Formula; Space group; Case; Method; Remark; Result
MnPt3Sb8; R-3; (0001) surface, 11.1 Å film; DFT (PBEsol); not the ground state; E_surf 1.06 J m-2
La8As4PSe3; R-3m; Sr substituting for La (next to 3 As and 3 Se), 1 in 16; r2SCAN meta-GGA; -; energy of substitution 0.29 eV
Fe6Ga; R-3m; (0001) surface, 11.4 Å film; HSE06 hybrid DFT; -; computed energy band gap 0.00 eV
Ti5Mo3; Pmm2; -; HSE06 hybrid DFT; -; ΔHf -0.01 eV per atom
(0001)-oriented Fr3As surface; P63/mmc, #194; 5.7 Å thick film; v2-sregTM; doubtful; electron work function 1.87 eV
palladium ditelluride (PdTe2); Pnma, #62; bromine at the tellurium position (Br_Te) (site 2 of 2), 1/16 substitution; r2SCAN meta-GGA; -; near-Fermi-level density of states (DOS, window half-width ≈ 0.4 eV) 0.464 states/eV per atom
disodium hexatitanate (Na2Ti6O13); C2/m, #12; neutral oxygen monovacancy (V_O) (site 1 of 7), 42-atom supercell; PBEsol+DMFT; -; "largest paramagnetic-state d-shell local moment at long times 0.828 μ_B; largest instantaneous d-electron local moment 1.381 μ_B"
Zr3V3C; Fd-3m, #227; molybdenum at the vanadium position (Mo_V) (site 1 of 2), 1/12 substitution; r2SCAN+D3(BJ); -; near-Fermi-level density of states (DOS, window half-width ≈ 0.4 eV) 1.097 states/eV per atom
TaNbCr4; I-4m2; -; r2SCAN meta-GGA; -; "calculated density 9.781 g/cm3; average nearest-neighbour interatomic distance 2.575 Å; avg. distance from Ta to its 16 NNs 2.889 Å; avg. distance from Nb to its 16 NNs 2.889 Å"
Rb2PdPtO4; Pm, #6; neutral platinum monovacancy (V_Pt), 32-atom supercell; DFT (PBEsol); doubtful: it relaxed to a cell whose proportions differ from the given one's by over 8%; near-Fermi-level density of states (DOS, window half-width ≈ 0.4 eV) 0.763 states/eV per atom
Sr2Pd4Zn5; Fmmm; -; DFT (PBEsol); -; near-Fermi-level density of states (DOS, window half-width ≈ 0.4 eV) 0.360 states/eV per atom
TiCu2; -; (10-10) film, ca. 7 Å thick, outermost copper exchanged for cobalt; DFT (PBEsol); -; electron work function 4.69 eV
(110)-oriented cubic dimagnesium germanide surface; -; 13.5 Å thick film; HISS; -; E_vac − E_VBM 4.18 eV
CaMn2As2; P-3m1, #164; tellurium at the arsenic position (Te_As), 1/12 substitution; HSE06 hybrid DFT; doubtful: the k-mesh, or the interpolation on it, may be too coarse; "computed widest band gap in the vicinity of the Fermi level 0.861 eV; total magnetic moment per cell 0.500 μ_B"
V12Mo2SiGe; Fm-3, #202; -; PET-OMAD-S (machine-learned potential); -; bulk modulus 184 GPa
Ta3WMo; C2/m; (110) surface, 8.6 Å film; HSE06 hybrid DFT; doubtful: it includes the strain energy of another functional's geometry; E_surf 3.34 J m-2
Co3Cu2Al2; R3m, #160; -; MACE-MPA-0 (machine-learned potential); -; "G_VRH 59.35 GPa; modulus of elasticity (Hill average) 156.3 GPa; C11 240.1 GPa; C12 115.9 GPa; C13 85.62 GPa; C33 230.9 GPa"
(11-20)-oriented LaYPS surface; R3m, #160; 6.1 Å thick film; r2SCAN meta-GGA; -; electron work function 2.87 eV
GaAl6P3As4; P-1, #2; neutral phosphorus monovacancy (V_P) (site 2 of 2), 28-atom supercell; r2SCAN meta-GGA; -; near-Fermi-level density of states (DOS, window half-width ≈ 0.4 eV) 0.182 states/eV per atom
Heusler TaCo2Al; -; tin at the aluminum position (Sn_Al), 1/8 substitution; DFT (PBEsol); -; "lattice parameter a 5.916 Å; mean dopant-site bond length (CN = 8) 2.615 Å; per-atom volume change ΔV/V0 1.432 %"
KAgCl3; C2/c, #15; neutral chlorine monovacancy (V_Cl) (2-fold site), 30-atom supercell; vdW-DF; doubtful; total magnetic moment per cell 1 μ_B
NiAu4; I4/m, #87; -; AM05; -; frequency of the lowest Γ-point optical mode (negative values denote imaginary frequencies) 64.11 cm-1
Sc4IrCoNi2; R-3m; (11-20) surface, 8.9 Å film; DFT (PBEsol); -; E_surf 1.64 J m-2
KAcSeTe; R3m; neutral Ac-on-K antisite, 28-atom cell, from the pure elements; r2SCAN meta-GGA; -; defect formation enthalpy ΔHf 0.47 eV
ordered Sc0.4In0.6N; R3m, #160; neutral scandium monovacancy (V_Sc) (site 2 of 2), 30-atom supercell; DFT-LDA; -; "total magnetic moment per cell 3 μ_B; maximum site-projected spin moment 0.762 μ_B"
HfFe4Ge2; P42/mnm, #136; neutral germanium monovacancy (V_Ge), 28-atom supercell; r2SCAN+rVV10; -; "near-Fermi-level density of states (DOS, window half-width ≈ 0.4 eV) 0.645 states/eV per atom; spin polarization around the Fermi energy -34.29 %; total magnetic moment per cell 39.05 μ_B; maximum site-projected spin moment 2.849 μ_B"
LaY4Au5; P4/mmm, #123; -; PET-OMat-S (machine-learned potential); -; ΔHf -0.87 eV per atom
MgSbSe2I; C2/m, #12; -; PET-OMat-S (machine-learned potential); -; frequency of the lowest Γ-point optical mode (negative values denote imaginary frequencies) 34.69 cm-1
Au5Ag; Cmmm; Pd substituting for Ag, 1 in 6; r2SCAN meta-GGA; -; near-Fermi-level density of states (DOS, window half-width ≈ 0.4 eV) 0.270 states/eV per atom
Ta3VN4; P-6m2, #187; neutral vanadium monovacancy (v_V), 32-atom supercell; r2SCAN+rVV10; doubtful: the moment doesn't fit the electron count, so bands are partly filled on this k-mesh; "total magnetic moment per cell 1.306 μ_B; maximum site-projected spin moment 0.614 μ_B"
TaRuRh2; P4/mmm; Pt substituting for Ru, 1 in 8; DFT (PBEsol); -; energy of substitution -1.05 eV
VZn3Ga3; R-3m, #166; -; PET-MAD-S 1.6 (machine-learned potential); -; "G_VRH 51.33 GPa; modulus of elasticity (Hill average) 130.0 GPa; C11 180.2 GPa; C12 60.84 GPa; C13 49.01 GPa; C33 158.0 GPa"